Simulation summary

Compound	System	Theory	Remark	O K-edge XAS peak cross-section (1st of 3 peaks) [Mb]	σ_peak (O K-edge, 2nd of 3 peaks) [Mb]	σ_abs at the 3rd of 3 O K-edge peaks [Mb]
amorphous InGaZnO₄	O atom (neighbours Ga at 1.83 Å (which has 4 O), Zn at 2.02 Å (5 O), In at 2.06 Å (5 O)), melt-quench model no. 5, without defects, 1 eV smearing, energy calibration from the experimental ZnO peak position	LAK with a full core hole on r²SCAN geometries	not checked against measurements; a learned potential made the glass	0.72	0.81	0.92